Calculated properties

LDA predicts that antimony substituting for selenium (site 3 of 3) in a sheet of ordered InSe0.75S0.25 (site fraction 1/12) (remark: doubtful) has an electron affinity of 5.7 eV.
PBEsol+D3(BJ) gives the (100) surface of Zn2AlNO2 (Cmc21) (4.7 Å film) an electron affinity of 3.4 eV.
TPSS predicts that the Pb2CdSeTe2 (110) surface (C2/m) (12.5 Å thick) has an electron affinity of 3.7 eV.
r2SCAN+D3(BJ)-ATM predicts that the (010) surface of Bi2SSe2 (Pnma) (6.1 Å film) has an electron affinity of 3.6 eV.
PBEsol predicts that the (110) surface of BaAgAlH6 (F-43m) (5.4 Å film) has an electron affinity of 2.9 eV.
HSE06 gives the Cd2Zn2S3Te (11-20) surface (R3m) (8.1 Å thick) an electron affinity of 3.6 eV.
r2SCAN predicts that the (11-20) surface of Pb2SnSeTe2 (P3m1) (11.1 Å film) has an electron affinity of 3.9 eV.
LDA predicts that the (010) surface of Li3Tl2Br5 (C2/m) (4.2 Å film) has an electron affinity of 2.5 eV.
BLYP predicts that the (100) surface of K3VO4 (I-42m) (8.3 Å film) has an electron affinity of 1.6 eV.
WC predicts that a 2D sheet of Sn2HfF8 (C2/m) (2L) has an electron affinity of 2.0 eV.
TASK gives a 2D sheet of SbSeCl (R-3m) (3L) (remark: doubtful) an electron affinity of 4.7 eV.
TASK gives the Li2BaSrSb2 (11-20) surface (P-3m1) (9.7 Å thick) an electron affinity of 1.0 eV.
PBEsol predicts that the (11-20) surface of RbLi2YCl6 (R-3) (13.0 Å film) has an electron affinity of 2.7 eV.
HSE06 predicts that the RbICl (100) surface (P-1) (13.7 Å thick) has an electron affinity of 3.1 eV.
PBEsol predicts that the Ag2ZnSiO4 (100) surface (I-4) (9.9 Å thick) has an electron affinity of 5.7 eV.
LDA predicts that tellurium substituting for sulfur (site 3 of 7) in a sheet of ordered WS1.4Se0.6 (site fraction 1/14) (remark: doubtful) has an electron affinity of 3.9 eV.
TPSS predicts that a 2D sheet of Sn3Se2S4 has an electron affinity of 5.2 eV.
vdW-DF-cx gives the (110) surface of Sr2PtH6 (Cmce) (7.7 Å film) an electron affinity of 1.7 eV.
r2SCAN predicts that a film, in (110) orientation, of MgGeO3 (film thickness ~8 Å) has an electron affinity of 4.0 eV.
LDA predicts that the Cs2TlCl5 (100) surface (I4mm) (15.4 Å thick) has an electron affinity of 4.7 eV.
PBEsol+D3(BJ) gives a neutral selenium vacancy defect (next to 3 Bi and 2 Sb) in a sheet of Bi2Sb2S3Se3 (calculated in a cell of 30 atoms) an electron affinity of 4.3 eV.
vdW-DF-C09 gives the Cd4ZnS4Se (010) surface (Imm2) (4.1 Å thick) an electron affinity of 3.5 eV.
PBEsol predicts that the ordered Mg0.5Zn0.5O (100) surface (Pna21) (11.3 Å thick) has an electron affinity of 3.7 eV.
HISS gives a 2D sheet of ZnBr2 an electron affinity of 2.9 eV.